{"compound": "Gd2B3C2", "space_group": "Cmmm", "system": "+0.75% uniaxial strain along [001]", "method": "r2SCAN+SOC", "calculated band gap [eV]": 0.0}
{"compound": "PbTi₂SnO₆", "space_group": "#225", "system": "under 8 GPa pressure", "method": "LDA", "calculated band gap [eV]": 1.2}